Task: estimate the r2SCAN-D4//ωB97X-D3(BJ) result for cleavage of the ScCl$_2$–NiPr$_2$ bond in gas-phase ScCl$_2$(NiPr$_2$) (remark: not checked against measurements).
Answer: bond dissociation energy (BDE) at 0 K 3.92 eV

Q: What does r2SCAN give for phosphorus replacing silicon (PSi) in HfSiO$_4$ (I4$_1$/amd) (charge -1, atom: Si with 4 O at 1.67 to 1.71 Å and 1 P at 2.31 Å, 2.3 Å from the defect)?
A: The net Bader charge on Si in the ground state is 3.14 e and the Bader charge difference Δq of Si (defective minus pristine crystal) is -0.05 e.

Task: estimate the PBEsol result for the band of the wag of H bonded to two B (mixed with the motion of the slab's own bonds; Si-B stretch of BH bonded to B and Si; the lower in wavenumber of 2 such; one mode per cell) at the reacting site after the step Si-H* + B2H6 → Si-B2H5* + H2 on Si(100)-(2×1) with the dangling bond of each dimer atom saturated by H (lateral cell size 1.2 nm²) (remark: the product may have lower forms).
Answer: harmonic frequency 456 cm⁻¹

Task: estimate the ωB97X-D3(BJ) result for gaseous CrO2(OiPr)2⁻ (doublet, anion of: diisopropoxodioxochromium).
Answer: ZPVE 5.535 eV

Task: estimate the PBE0-D3(BJ)/SMD//B3LYP-D4 result for the aqueous cleavage of the Si-O bond of Si(OH)-O at a corner of the cube Si8O12, whose other corners bear H (a cluster model of SiO2) by acid hydrolysis with H3O⁺ (with 3 extra explicit water molecules and 1 M etchant, via an associative route) (remark: this method missed its lab check; the change with temperature is unreliable; probably too high, as the hydronium must stay beside the bond).
Answer: log10 of the Eyring rate constant per bond (s⁻¹) at 80 °C and 1 M etchant -3.6 and log10 of the Eyring rate constant per bond (s⁻¹) at 160 °C and 1 M etchant -2.2

Task: estimate the HSE06 result for Pb on Zn's site in wurtzite ZnO (P63mc) (charge +1, spin 1/2, about C3v symmetry, nucleus: Zn with 4 O at 1.94 to 2.00 Å, 3.34 Å from the atom with the most spin, mean of 6 alike) (remark: the isotropic part lacks core polarization).
Answer: principal component of A(⁶⁷Zn) with the smallest absolute value -1.00 MHz, principal component of A(⁶⁷Zn) with the second-largest absolute value -1.66 MHz and largest-magnitude principal value of the ⁶⁷Zn hyperfine tensor -1.72 MHz

Task: estimate the ωB97M-V//ωB97X-D3(BJ) result for the reactant complex of the gas-phase abstraction ScCp2Cl + SiH3 → ScCp2 + SiH3Cl (total electron spin 1/2) (remark: not checked against measurements).
Answer: enthalpy change from the free reactants at 298 K -38.8 kJ/mol

Task: estimate the r2SCAN+rVV10 result for a C atom (in C5H5Co; bonded to H, 2 C and Co; one of 5 alike) of the adsorbed product of the step O-H* + CoCp2 → O-Co(C5H5)* + CpH on hydroxylated ($\bar{1}$11) face of monoclinic-phase HfO$_2$ bearing 2.3 terminal and 2.3 bridging OH groups per square nanometer (surface coverage 0.76 nm⁻²) (remark: the product may have lower forms).
Answer: C-H bond distance 1.09 Å, shortest C–C bond length 1.42 Å, upper end of the C–C bond-length range 1.44 Å, C-Co bond distance 2.08 Å and height along the surface normal, measured from the adsorbate-free slab's topmost heavy atom 1.1 Å

Task: estimate the PBEsol on r2SCAN geometries result for Fe dissolved in Ni$_2$Si (Pnma) (chemical potentials bounded by the elemental phases or spontaneous vacancy formation, competing compounds not considered) (remark: not checked against measurements).
Answer: activation energy for interstitial diffusion at equilibrium under Ni-rich conditions, referenced to the most stable site 4.17 eV and activation energy for interstitial diffusion at equilibrium under Si-rich conditions, referenced to the most stable site 4.78 eV

Task: estimate the HSE06 on r2SCAN geometries result for an O atom (bonded to 3 In and 1 Zn; 3.56 Å from the defect) at an O vacancy with one H 3.5 Å away (charge -1; as H on metal; the missing O was bonded to 1 In and 3 Zn; the metals nearest to the vacant site are In at 1.6 Å, Zn at 1.9 Å, Zn at 2.6 Å, Zn at 2.6 Å and Zn at 3.0 Å) in amorphous In-Zn-O with In:Zn = 1:5 (remark: such values missed their lab check; a learned potential made the glass; metals trap two of the electrons, and in HSE06 such forms are almost never as stable as charge +1; includes a lasting rearrangement of the glass).
Answer: C_Q(¹⁷O) -1.61 MHz

Q: What does rev-vdW-DF2 give for the band of the Si-O stretch of OH bonded to Hf and Si (one mode per cell) at the reacting site after the step O-H* + (O)2Hf(NEtMe)2* → (O)3Hf(NEtMe)* + HNEtMe (earlier: Hf(NEtMe)4 binds at O-H and loses NEtMe as HNEtMe, then the grafted group loses NEtMe as HNEtMe to another O-H) on amorphous SiO$_2$ surface carrying 4.1 × 10¹⁴ OH/cm² (lateral cell size 1.5 nm²) (remark: not checked against measurements; one small patch, and a learned potential made the glass; the product may have lower forms)?
A: The surface-normal component of the infrared intensity per cell is 11 km/mol.

Q: What does r2SCAN+rVV10 give for single Pb atom on free-standing ML 1H-MoS$_2$ with a pair of nearest-neighbour vacant S columns (adatom at its binding site) (remark: this method missed its lab check)?
A: The vertical distance from the sheet midplane is 2.48 Å.

Q: What does r2SCAN+rVV10 with HSE06 band edges give for Nb on As's site in alpha-As2Te3 (C2/m) (on the 4i site with 6 Te neighbours at a mean 2.87 Å, with the pure elements as reservoirs) (remark: not checked against measurements)?
A: The formation energy (E$_F$ = E$_g$/2) is -0.81 eV and the energetically most favorable charge state, Fermi level halfway between VBM and CBM is 1 e.

Q: What does HSE06 give for vanadium replacing niobium in trigonal LiNbO$_3$ (chemical potentials referenced to the elemental phases) (remark: a hybrid suits this metal reservoir poorly; not checked against measurements)?
A: The formation energy (E$_F$ = E$_g$/2) is 1.75 eV, the energetically most favorable charge state, Fermi level halfway between VBM and CBM is 0.00 e, the formation energy (charge +4, Fermi level at VBM) is -3.68 eV, the formation energy (charge +3, Fermi level at VBM) is -2.40 eV, the formation energy (charge +2, Fermi level at VBM) is -1.10 eV and the formation energy (charge 0, Fermi level at VBM) is 1.75 eV.

Q: What does r2SCAN+rVV10 give for one Y atom on a free-standing octahedral (1T) TiS$_2$ monolayer missing one S atom from its upper face (saddle-point geometry for through-sheet diffusion)?
A: The deformation energy of the sheet is 4.74 eV.

Q: What does rev-vdW-DF2 give for the band of the symmetric N-H stretch of weakly hydrogen-bonded NH2 bonded to Hf and Si (one mode per cell) at the reacting site before the step N-HfCl2(NH2)* + NH3 → N-HfCl(NH2)2* + HCl (earlier: HfCl4 binds at N-H and loses Cl as HCl, then NH3 replaces the grafted group's Cl with NH2, releasing HCl) on β-Si$_3$N$_4$(0001) covered with NH$_2$ (6.0 nm⁻²) and NH (6.0 nm⁻²) (lateral cell size 1.5 nm²)?
A: The average bond length for the stretching mode is 1.022 Å.

Task: estimate the PBEsol result for interfacial Sn at coincident Cu(111)/Mo(110) (1 solute per 1.11 nm², 10:8 surface unit cell match, twist angle 5.3°, Mo strain 0.3% and -1.7%) (remark: the same calculation in r2SCAN missed its lab check; an idealized interface, with no sites tried inside the Mo; the conductor would break within itself first).
Answer: Rice-Wang ΔW$_{sep}$ per solute, solute retained on the cleaved Cu surface (< 0 embrittling) -1.08 eV

Task: estimate the LAK on r2SCAN geometries result for an O atom (neighbours In at 2.08 Å (which has 5 O), In at 2.12 Å (3 O), In at 2.15 Å (6 O); 2.79 Å from the defect) at an O vacancy (charge 0; the missing O was bonded to 3 In; nearest metals In at 1.8 Å, In at 2.0 Å, In at 2.6 Å, In at 3.5 Å and In at 3.8 Å) in amorphous form of In$_2$O$_3$ (remark: such values missed their lab check; a learned potential made the glass; the structure isn't a minimum in HSE06).
Answer: C_Q(¹⁷O) 4.56 MHz and asymmetry parameter of the nuclear quadrupole interaction 0.28

Q: What does r2SCAN+rVV10 give for a surface Ta atom (bonded to H and 3 N, and to O of the adsorbate; level with the adsorbate-free surface's top heavy atom) beside reacted hexafluoroacetylacetone (enol) (split into C5HF6O2 (on Ta) and H (on Ta)) on bare θ-TaN(0001), ending in Ta (surface coverage 1.12 nm⁻²) (remark: the surface is metastable, as it has a lower form; other products may be lower)?
A: The Ta-H bond distance is 2.06 Å, the smallest bond length d(Ta–N) is 2.23 Å, the maximum Ta–N bond length is 2.26 Å and the surface–adsorbate Ta–O bond length is 2.18 Å.

Task: estimate the PBEsol on r2SCAN geometries result for Nb migration by the vacancy mechanism in TiSi (Pnma) (on Ti's site, paired with a vacancy of Ti, axes b < c < a, rich limits set by the pure elements or spontaneous vacancies, ignoring other compounds) (remark: the same calculation in r2SCAN missed its lab check; diffusion in real samples may be far faster).
Answer: activation energy of diffusion with equilibrium vacancies, Ti-rich 7.22 eV and activation energy of diffusion with equilibrium vacancies, Si-rich 5.51 eV

Q: What does HISS give for an O vacancy near the interface of Al2O3 on In-terminated InP(001) (1.1 Å into the amorphous Al2O3 from interface 1, the upper cation-terminated (001) face of InP against Al2O3, total charge +1, reaction: H in the O vacancy → the vacancy + H on a nearby anion) (remark: one path at one site in one model; the products have a lower arrangement; the end differs between HSE06 and r2SCAN; not checked against measurements)?
A: The energy of the transition state relative to the final state is 0.36 eV and the ΔE = E$_{final}$ − E$_{initial}$ is 0.56 eV.

Task: estimate the RPBE//rev-vdW-DF2 result for the elementary step Al(CH$_3$)$_2$Cl* → Al(CH$_3$)Cl* + CH$_3$* on IrAl(110) (Al/Ir termination) precovered with 2.9 PF$_3$ per nm² (simulation cell of 1.02 nm² in the surface plane) (remark: the saddle has no imaginary mode on a rigid slab; the clean surface's value is doubtful).
Answer: ΔE$_{TS}$ relative to the clean surface (gas-phase reference for both) 1.05 eV

Q: What does r2SCAN+rVV10 give for layered hexagonal BeO doped with 16.7 cat% Zn, held flat (stress-free, Be$_{40}$Zn$_8$O$_{48}$ SQS supercell, one configuration)?
A: The Be effective coordination number is 3.0, the mean bond distance of Be to its bonded neighbours is 1.567 Å, the Zn effective coordination number is 3.2, the mean bond distance of Zn to its bonded neighbours is 1.865 Å, the O effective coordination number is 2.7 and the mean bond distance of O to its bonded neighbours is 1.576 Å.

Task: estimate the HSE06 (partly with r2SCAN force constants) + T-matrix and Boltzmann transport result for molybdenum replacing gallium (MoGa) in monoclinic Ga$_2$O$_3$ (tetrahedrally coordinated Ga site, q = +1, 2 unpaired spins, no phonon–free-carrier scattering, defect density 1×10^20 cm^-3, orientationally averaged) (remark: the same calculation in r2SCAN missed its lab check on dopants that give free carriers; the defect's scattering is probably a little low; leaves out scattering by the defect's spin or reorientation; probably a little high, from the phonon mesh).
Answer: reduction in lattice thermal conductivity at 300 K 28 % and defect-induced thermal resistivity at 300 K 24 m K/kW